Compound, Case, Functional, Remark, Result
amorphous SiO2 with 4.1 OH groups/nm², "N atom (in a molecule with no bond to the surface; bonded to 2 C and Ta; accepting an H bond from O) of intact adsorbed Ta(NMe2)5, adsorbed at a surface density of 0.69 × 10¹⁴ per cm²", PBEsol ΔSCF on r²SCAN+rVV10 geometries, "its lab check passed, but had no case like this; one small patch, and a learned potential made the glass; the surface is metastable, as it has a lower form; at best metastable, as a reacted form is lower", "N 1s binding energy (referenced to the vacuum level of the adsorbate-free surface, calibrated to one measured line) 403.80 eV"
(0001) face of beta-Si3N4 bearing 6.0 NH2 and 6.0 NH species per square nanometre, "surface N atom (bonded to 2 Si, and to Al of the adsorbate; 1.4 Å below the adsorbate-free surface's top heavy atom) beside the adsorbed product of the step N-AlMe2* + NH3 → N-AlMe(NH2)* + CH4 (earlier: AlMe3 monomer binds at N-H and loses Me as CH4), adsorbed at a surface density of 0.67 × 10¹⁴ per cm²", PBEsol ΔSCF on r²SCAN+rVV10 geometries, "its lab check passed, but had no case like this; the product may have lower forms", "N 1s binding energy (referenced to the vacuum level of the adsorbate-free surface, calibrated to one measured line) 400.10 eV; ΔBE(N 1s) vs. the substrate peak -0.45 eV"
pristine (0001) facet of α-phase Al2O3, "N atom (bonded to H and 2 C, and to Al of the surface) of intact adsorbed HNMe2, adsorbed at a surface density of 0.73 × 10¹⁴ per cm²", r²SCAN ΔSCF on r²SCAN+rVV10 geometries, -, "N 1s binding energy (referenced to the vacuum level of the adsorbate-free surface, calibrated to one measured line) 406.33 eV"
bare Ru(0001) surface, "N atom (in NH; bonded to H, and to 3 Ru of the surface) of the adsorbed product of the step NH2* → NH* + H* (earlier: NH2 is adsorbed alone), adsorbed at a surface density of 0.99 × 10¹⁴ per cm²", RPBE ΔSCF on r²SCAN+rVV10 geometries, the product may have lower forms, N 1s XPS peak position on a Fermi-referenced binding-energy scale calibrated with one measured line 397.70 eV